Computed values

Au on Zr's site in amorphous ZrB2 (mean over sites) was studied in RPBE on r2SCAN geometries (remark: not checked against measurements; a learned potential made the glass; some hops end in hardly any well; some hops differ from the host atom's; only 2 sites gave a value; sites were chosen for an easy hop of the host's atom), where its activation energy of the vacancy hop relative to that of Zr itself (difference in barriers minus vacancy binding) equals -0.87 eV.
Ni_Y in cubic Y₂O₃ (on the Y site with 6 O neighbours at a mean 2.28 Å, net spin 1 μB at charge -2 and 0 μB at charge -3, in a metastable form at charge -2) was studied in HISS (remark: it has rearranged away from the named sites; a lower electronic state was found; such values missed their lab check), where its Franck-Condon photoionization energy for electron release from charge -3 equals 1.52 eV.